{"compound": "tetragonal PdWNb6", "space_group": "I4/mmm, No. 139", "system": "(100) surface, film thickness 6.9 Å", "method": "DFT-PBEsol", "surface energy [J/m2]": 2.55}